First-principles data

At the DFT (r2SCAN) level, YbAu3 (Pmmn) shows an interband ε2 (0.5 eV) of 108, an interband ε2 (0.75 eV) of 59, an interband ε2 (1 eV) of 39, an interband ε2 (1.25 eV) of 25, an interband ε2 (1.5 eV) of 19 and an interband ε2 (2 eV) of 13. According to DFT (r2SCAN), fluorite-type holmium dihydride has an interband ε2 (3 eV) of 7.3 and an interband ε2 (5 eV) of 4.6. According to DFT (r2SCAN), SrScIrO6 (P312) has an interband ε2 (0.5 eV) of 11, an interband ε2 (0.75 eV) of 0.57, an interband ε2 (1 eV) of 0.00, an interband ε2 (1.25 eV) of 0.27, an interband ε2 (1.5 eV) of 2.6 and an interband ε2 (2 eV) of 6.6. According to DFT (r2SCAN), Fe3Co (P4/nmm) has an interband ε2 (0.5 eV) of 25, an interband ε2 (0.75 eV) of 19, an interband ε2 (1 eV) of 21, an interband ε2 (1.25 eV) of 23, an interband ε2 (1.5 eV) of 21 and an interband ε2 (2 eV) of 17. At the DFT (r2SCAN) level, Nb4NiGa (P4/mcc) shows an interband ε2 (3 eV) of 19 and an interband ε2 (5 eV) of 10. At the DFT (r2SCAN) level, CrB-type manganese monoboride shows an interband ε2 (3 eV) of 16 and an interband ε2 (5 eV) of 9.6. At the r2SCAN+rVV10 level, FrZnSbTe3 (Cmcm) shows an interband ε2 (3 eV) of 12 and an interband ε2 (5 eV) of 5.8. At the DFT (r2SCAN) level, YCu2In (P63/mmc) shows an interband ε2 (3 eV) of 12 and an interband ε2 (5 eV) of 7.8. At the r2SCAN+rVV10 level, CaBi2 (Cmcm) shows an interband ε2 (3 eV) of 11 and an interband ε2 (5 eV) of 5.2. According to DFT (r2SCAN), Sc6CuSb2 (P-62m) has an interband ε2 (3 eV) of 11 and an interband ε2 (5 eV) of 7.2. According to DFT (r2SCAN), Cr2MnCo (F-43m) has an interband ε2 (3 eV) of 27 and an interband ε2 (5 eV) of 8.4. According to DFT (r2SCAN), MgFe3Rh4 (R-3m) has an interband ε2 (3 eV) of 20 and an interband ε2 (5 eV) of 5.9. According to DFT (r2SCAN), Ca3AgSi3 (C2/m) has an interband ε2 (0.5 eV) of 10, an interband ε2 (0.75 eV) of 9.0, an interband ε2 (1 eV) of 10, an interband ε2 (1.25 eV) of 11, an interband ε2 (1.5 eV) of 9.4 and an interband ε2 (2 eV) of 13. At the DFT (r2SCAN) level, Ca2PdAg (P21/m) shows an interband ε2 (0.5 eV) of 20, an interband ε2 (0.75 eV) of 20, an interband ε2 (1 eV) of 18, an interband ε2 (1.25 eV) of 22, an interband ε2 (1.5 eV) of 21 and an interband ε2 (2 eV) of 11. At the DFT (r2SCAN) level, SrTaO3 (Pnma) shows an interband ε2 (0.5 eV) of 0.90, an interband ε2 (0.75 eV) of 0.28, an interband ε2 (1 eV) of 0.12, an interband ε2 (1.25 eV) of 0.07, an interband ε2 (1.5 eV) of 0.06 and an interband ε2 (2 eV) of 0.11. At the DFT (r2SCAN) level, Ca8RhAg2 (C2/m) shows an interband ε2 (0.5 eV) of 70, an interband ε2 (0.75 eV) of 39, an interband ε2 (1 eV) of 24, an interband ε2 (1.25 eV) of 16, an interband ε2 (1.5 eV) of 12 and an interband ε2 (2 eV) of 8.1. At the DFT (r2SCAN) level, Mg4PdGa (C2/c) shows an interband ε2 (0.5 eV) of 122, an interband ε2 (0.75 eV) of 75, an interband ε2 (1 eV) of 57, an interband ε2 (1.25 eV) of 39, an interband ε2 (1.5 eV) of 27 and an interband ε2 (2 eV) of 17. At the DFT (r2SCAN) level, CaYPd2Si4 (Amm2) shows an interband ε2 (0.5 eV) of 43, an interband ε2 (0.75 eV) of 38, an interband ε2 (1 eV) of 22, an interband ε2 (1.25 eV) of 14, an interband ε2 (1.5 eV) of 13 and an interband ε2 (2 eV) of 12. According to DFT (r2SCAN), Hf6RhGa2 (P-62m) has an interband ε2 (0.5 eV) of 55, an interband ε2 (0.75 eV) of 35, an interband ε2 (1 eV) of 25, an interband ε2 (1.25 eV) of 22, an interband ε2 (1.5 eV) of 18 and an interband ε2 (2 eV) of 18. At the r2SCAN+rVV10 level, SrLa4P5 (Immm) shows an interband ε2 (0.5 eV) of 14, an interband ε2 (0.75 eV) of 4.5, an interband ε2 (1 eV) of 5.0, an interband ε2 (1.25 eV) of 6.5, an interband ε2 (1.5 eV) of 7.1 and an interband ε2 (2 eV) of 5.7. At the DFT (r2SCAN) level, PtAgAu3 (C2/c) shows an interband ε2 (0.5 eV) of 79, an interband ε2 (0.75 eV) of 29, an interband ε2 (1 eV) of 15, an interband ε2 (1.25 eV) of 15, an interband ε2 (1.5 eV) of 14 and an interband ε2 (2 eV) of 13. According to DFT (r2SCAN), BaCaPtGa (Amm2) has an interband ε2 (3 eV) of 5.5 and an interband ε2 (5 eV) of 4.3. At the DFT (r2SCAN) level, La4Pt3Ga16 (P4/mmm) shows an interband ε2 (3 eV) of 16 and an interband ε2 (5 eV) of 9.3. According to DFT (r2SCAN), TmRuGa3 (Pm-3m) has an interband ε2 (0.5 eV) of 42, an interband ε2 (0.75 eV) of 24, an interband ε2 (1 eV) of 18, an interband ε2 (1.25 eV) of 17, an interband ε2 (1.5 eV) of 21 and an interband ε2 (2 eV) of 25.